Calculated properties

hybrid DFT (HSE06) run on Ag3Cu (10-10) [R-3m, rhombohedral], 8.1 Å film finished: density of states within about 0.2 eV of the Fermi level = 0.230 states/eV per atom
DFT-PBEsol run on LaScPd2 (110) [P4/mmm, tetragonal], 11.9 Å film finished: density of states within about 0.2 eV of the Fermi level = 0.903 states/eV per atom
hybrid DFT (HSE06) run on Pd3Cu [P6_3/mmc, hexagonal] finished: density of states within about 0.2 eV of the Fermi level = 0.799 states/eV per atom
hybrid DFT (HSE06) run on Ag3GaAl2 (010) [Pmmn, orthorhombic], 8.7 Å film finished: density of states within about 0.2 eV of the Fermi level = 0.235 states/eV per atom
DFT (LDA) run on Mg3RhPt2In3 (10-10) [P-62m, hexagonal], 20.0 Å film finished: density of states within about 0.2 eV of the Fermi level = 0.470 states/eV per atom
DFT (LDA) run on Pd2Si (palladium silicide) [P4/nmm, tetragonal], (100) surface plane, 9.3 Å film finished: density of states within about 0.2 eV of the Fermi level = 0.299 states/eV per atom
hybrid DFT (HSE06) run on MoCo3Ni4 (100) [I4/mmm, tetragonal], 6.9 Å film finished: density of states within about 0.2 eV of the Fermi level = 0.248 states/eV per atom, spin polarisation near the Fermi level = -14.47 %, largest spin moment on one atom = 2.240 μB
hybrid DFT (HSE06) run on Hf3PtCu2Zn3 (10-10) [P-62m, hexagonal], 17.7 Å film finished: density of states within about 0.2 eV of the Fermi level = 0.611 states/eV per atom
hybrid DFT (HSE06) run on Pt2Cu, slab cut parallel to the (001) plane, about 11 Å thick, with Al for the outermost Pt finished: density of states within about 0.2 eV of the Fermi level = 0.429 states/eV per atom
DFT-PBEsol run on Ir5Pt (010) [Cmmm, orthorhombic], 17.3 Å film finished: density of states within about 0.2 eV of the Fermi level = 1.133 states/eV per atom
hybrid DFT (HSE06) run on Y6Al2C (111) [Fm-3m, cubic], 16.6 Å film finished: density of states within about 0.2 eV of the Fermi level = 0.530 states/eV per atom
HSE03+SOC run on BaPdZnSb2 [P4/nmm, tetragonal] finished: density of states within about 0.2 eV of the Fermi level = 0.267 states/eV per atom